{"compound": "MgSn2HgSe4", "space_group": "P2/m", "method": "PBEsol", "E_form [eV per atom]": -0.53}